{"formula": "AlAs", "case": "Al-site vacancy (VAl), net spin 3 μB at charge 0 and 2 μB at charge -1", "xc": "HISS", "remark": "the spin is unsure; such values missed their lab check", "vertical emission energy if radiative (electron capture at charge 0) [eV]": 1.05, "vertical photoionization energy (electron release from charge -1) [eV]": 1.73, "vertical emission energy if radiative (hole capture at charge -1) [eV]": 0.65, "vertical photoionization energy (hole release from charge 0) [eV]": 1.33}
{"formula": "an extra P atom in amorphous Ru46W28N26", "case": "relaxed from the largest voids, mean over sites", "xc": "r2SCAN", "remark": "not checked against measurements; a learned potential made the glass; the glass settled further at some sites", "solution energy (against bulk P) [eV]": -0.80}
{"formula": "ordered Hf0.5Zr0.5O2", "sg": "Pc", "case": "pair made of a Ta-for-Hf substitution and an interstitial H atom (Ta_Hf–H_i), net spin 1 μB at charge -1 and 0 μB at charge -2, in a metastable form at charge -2", "xc": "HSE06", "remark": "a lower electronic state was found; such barriers missed their lab check, and real ones can be far lower", "classical capture barrier from the configuration-coordinate curves (electron capture at charge -1) [eV]": 0.12, "Marcus capture barrier (electron capture at charge -1) [eV]": 0.11}
{"formula": "diffusion of the pair of substitutional Ti and a vacancy on Si sites along the (112)[1-10] symmetric tilt grain boundary in C11b MoSi2", "xc": "RPBE", "remark": "not checked against measurements", "segregation energy from the same defect in bulk MoSi2 (negative if bound) [eV]": -2.01}